[GGA-PBEsol] Zn2SeO (P-4m2): electron band mass = 0.07 m_0
[r2SCAN+D4+SOC] C12H8AuN5O3 (C2), +1.5% biaxial (001) strain at constant perpendicular cell length (remark: doubtful): electron band mass = 3.44 m_0
[HSE] alpha-cristobalite SiO2 (P41212), +3% shear strain between [001] and [110]: electron band mass = 0.55 m_0 [experimental value: SiO2 (amorphous): electron mass 0.5 m_e (film, tunnelling effective mass, thermally grown thin oxide, Fowler-Nordheim tunnelling)]
[GGA-PBEsol] ZrGeSiN4 (Imma): electron band mass = 0.36 m_0
[HSE] Sr2CaSe3 (Cmcm), +1.12% shear strain between [001] and [010] (remark: doubtful): electron band mass = 0.53 m_0
[HSE06+D3] HgInTeI (P3m1), +1.6% biaxial (0001) strain at constant perpendicular cell length: electron band mass = 0.14 m_0
[r²SCAN] BeCdHg4Zn2Te8 (Cm): electron band mass = 0.05 m_0
[r2SCAN+D3(BJ)] N (Immm), pressurized to 3 GPa (remark: doubtful: two programs disagree under rev-vdW-DF2): electron band mass = 1.44 m_0